Calculated properties

monoclinic Sc3H2FBr3I3 in Cm by vdW-DF2 (remark: doubtful) → hole mass (harmonic mean over directions) 0.888 m_e